With scalar-relativistic r²SCAN, we obtain for an isolated pair of neutral Rh and Lu atoms (lowest electronic state found, relative to the separate atoms) (remark: not checked against measurements) a two-body interaction energy at 0.35 Å separation of 10621.8 eV, a two-body interaction energy at 0.4 Å separation of 7252.2 eV, a two-body interaction energy at 0.45 Å separation of 5054.2 eV, a two-body interaction energy at 0.5 Å separation of 3538.6 eV, a two-body interaction energy at 0.6 Å separation of 1861.0 eV and a two-body interaction energy at 0.7 Å separation of 1050.9 eV. Calculations on an isolated neutral Ti–Kr atom pair (lowest electronic state found, relative to the separate atoms) with scalar-relativistic PBE0 (remark: not checked against measurements) yield a two-body interaction energy at 2 Å separation of 3.024 eV, a two-body interaction energy at 2.2 Å separation of 1.413 eV, a two-body interaction energy at 2.4 Å separation of 0.665 eV, a two-body interaction energy at 2.6 Å separation of 0.339 eV, a two-body interaction energy at 2.8 Å separation of 0.201 eV and a two-body interaction energy at 3 Å separation of 0.141 eV. Calculations on an isolated neutral Si–Sb atom pair (lowest electronic state found, relative to the separate atoms) with scalar-relativistic CCSD(T) (remark: not checked against measurements) yield a two-body interaction energy at 2.2 Å separation of -2.476 eV. Calculations on an isolated neutral Cs–Cs atom pair (lowest electronic state found, relative to the separate atoms) with scalar-relativistic CCSD(T) (remark: not checked against measurements) yield a two-body interaction energy at 1.5 Å separation of 75.31 eV, a two-body interaction energy at 1.6 Å separation of 56.59 eV, a two-body interaction energy at 1.8 Å separation of 30.84 eV, a two-body interaction energy at 2 Å separation of 17.09 eV, a two-body interaction energy at 2.2 Å separation of 9.543 eV and a two-body interaction energy at 2.4 Å separation of 5.335 eV. Calculations on an isolated neutral Cd–La atom pair (lowest electronic state found, relative to the separate atoms) with scalar-relativistic PBE0 (remark: not checked against measurements) yield a two-body interaction energy at 0.8 Å separation of 727.5 eV, a two-body interaction energy at 0.9 Å separation of 455.4 eV, a two-body interaction energy at 1 Å separation of 285.7 eV, a two-body interaction energy at 1.1 Å separation of 182.5 eV, a two-body interaction energy at 1.2 Å separation of 119.6 eV and a two-body interaction energy at 1.3 Å separation of 80.42 eV. With scalar-relativistic r²SCAN, we obtain for an isolated neutral K–Re atom pair (lowest electronic state found, relative to the separate atoms) (remark: not checked against measurements) a two-body interaction energy at 0.7 Å separation of 616.8 eV, a two-body interaction energy at 0.8 Å separation of 370.4 eV and a two-body interaction energy at 0.9 Å separation of 227.2 eV. With scalar-relativistic r²SCAN, we obtain for an isolated neutral Na–Cl atom pair (lowest electronic state found, relative to the separate atoms) (remark: not checked against measurements) a two-body interaction energy at 0.9 Å separation of 68.25 eV, a two-body interaction energy at 1 Å separation of 46.27 eV, a two-body interaction energy at 1.1 Å separation of 32.34 eV, a two-body interaction energy at 1.2 Å separation of 22.71 eV, a two-body interaction energy at 1.3 Å separation of 15.44 eV and a two-body interaction energy at 1.4 Å separation of 9.749 eV. With scalar-relativistic ωB97M-V, we obtain for an isolated neutral F–Cd atom pair (lowest electronic state found, relative to the separate atoms) (remark: not checked against measurements) a two-body interaction energy at 0.5 Å separation of 865.9 eV, a two-body interaction energy at 0.6 Å separation of 479.9 eV, a two-body interaction energy at 0.7 Å separation of 280.1 eV, a two-body interaction energy at 0.8 Å separation of 170.3 eV, a two-body interaction energy at 0.9 Å separation of 106.2 eV and a two-body interaction energy at 1 Å separation of 67.16 eV.